Q: What does r2SCAN meta-GGA give for a substitutional C impurity at the N site in As₂Ga₄NSb (space group I4̄2m, tetragonal) (substituted fraction x = 1/4)?
A: The unit cell dimension a is 5.515 Å, the c is 10.79 Å, the average distance from the dopant site to its 4 nearest neighbors is 1.997 Å and the ΔV_atom/V_atom is 0.467 %.

Task: estimate the r2SCAN+rVV10 result for Ca₄N₄Ti (space group P1̄, triclinic).
Answer: calculated largest energy gap near the Fermi level 1.900 eV and calculated HOMO-LUMO energy gap ΔE_HL 1.900 eV